DFT results

When NbO6Sr2Ti (P4/mmm) is calculated with SevenNet-l3i5 (machine-learned potential), the bulk elastic modulus is 163 GPa.

We ran DFT-r2SCAN on N4Sc3Ti (Pm-3m) and found that its bulk elastic modulus is 232 GPa.

When KLiS6Ta2 (Cmmm) is calculated with MACE-MPA-0 (machine-learned potential), the bulk elastic modulus is 65 GPa.

We ran CHGNet 0.3.0 (machine-learned potential) on fcc Ru and found that its bulk elastic modulus is 284 GPa. When Ru (hcp, P63/mmc) is measured, the bulk modulus is 320.8 GPa.